Computed values

1. H-terminated Ge(110) (one H per top Ge atom) with 6.6 H per nm² replaced by Br, 1.36 nm² cell: r²SCAN+rVV10 (remark: this method missed its lab check on level shifts) HOMO level of the slab's upper half relative to vacuum -5.70 eV, conduction band minimum of the slab's upper half relative to vacuum -4.69 eV